DFT results

According to r2SCAN+rVV10, Pnma SrHfO3(010) on Fd-3m ZnAl2O4(100), fit 2 has a shortest distance across of 1.80 Å and an interface dipole of -0.986 eV.
According to r²SCAN, SnGe3 in P-4m2 has a bulk modulus of 61 GPa.
At the r2SCAN+rVV10 level, bcc Cr (100)/face-centered cubic Au (100) shows a work of separation of 3.66 J/m², a shortest distance across of 2.78 Å and a contact potential of -1.32 eV.
At the r2SCAN+rVV10 with HSE06 band edges level, face-centered cubic Al (110)/rhombohedral double perovskite Ba2BiSbO6 (11-20) (remark: this method failed a lab check: a barrier's change between two metals on one substrate) shows an electron barrier of 0.684 eV and a hole barrier of 2.02 eV.
At the r²SCAN level, LiCu2Sn in P6_3/mmc shows a formation energy of -0.19 eV/atom.
According to r2SCAN+rVV10, face-centered cubic Al (110)/monoclinic InTaO4 (010), lattice match 2 has a shortest distance across of 1.81 Å and an interface dipole of 0.751 eV.
According to r2SCAN+rVV10, Pnma Cr3C(011) on Cmcm ZrSi2(010) has a work of separation of 4.83 J/m², a shortest distance across of 2.32 Å and a contact potential of -0.759 eV.
According to r2SCAN+rVV10, orthorhombic ZnGeN2 (010)/tetragonal Ba3SiO5 (110) has a work of separation of 1.89 J/m², a shortest distance across of 1.84 Å and an interface dipole of 3.50 eV.